DFT results

We ran r²SCAN on a hexagonal Eu$_3$H(30$\bar{3}$1) slab (P6$_3$/mcm) and found that its work function is 2.62 eV.